Calculated properties

| Formula | Symmetry | System | Functional | Remark | Result |
|---|---|---|---|---|---|
| beta-molybdenum disilicide | P6₂22 | Sn_Si defect, 5.56% Sn doping | HISS | - | computed largest energy gap near the Fermi level 0.581 eV; computed E_LUMO − E_HOMO 0.581 eV |
| KHS | R3m | (11-20) surface, 12.3 Å film | r2SCAN+rVV10 | - | computed bandgap energy 3.59 eV |
| SrMg2PtGa | I4mm | (100) surface, 8.7 Å film | r2SCAN+SOC | doubtful: it includes the strain energy of another functional's geometry | E_surf 0.93 J/m^2 |
| monoclinic Y₄AlCl₅ | C2/m | - | PET-MAD-S 1.6 (machine-learned potential) | - | lowest zone-centre optic mode frequency (negative when imaginary) 49.10 cm^-1 |